Computed values

Task: estimate the r2SCAN result for CaTeO3 (space group P63mc).
Answer: G 23 GPa and tensile modulus 61 GPa

Q: What does r2SCAN give for cubic Sc31N32 (space group Pm-3m)?
A: The G is 150 GPa and the tensile modulus is 363 GPa.

Q: What does r2SCAN give for Se2S (space group C2)?
A: The G is 7 GPa and the tensile modulus is 18 GPa.

Q: What does PBEsol give for cubic zirconium carbide?
A: The G is 171 GPa and the tensile modulus is 413 GPa.
Experiment gives it a shear modulus of 172 GPa (single crystal, 298 K) and a Young's modulus of 400 GPa (B1).

Q: What does r2SCAN give for trigonal YCrWO6 (space group P312)?
A: The G is 74 GPa and the tensile modulus is 193 GPa.

Q: What does r²SCAN+rVV10 give for monoclinic Ta5Sb3As (space group Cm)?
A: The G is 72 GPa and the tensile modulus is 180 GPa.

Q: What does r²SCAN+rVV10 give for orthorhombic RhBi3 (space group Pnma)?
A: The G is 18 GPa and the tensile modulus is 48 GPa.

Task: estimate the r²SCAN+U result for orthorhombic SmCuO3 (space group Pnma).
Answer: G 61 GPa and tensile modulus 159 GPa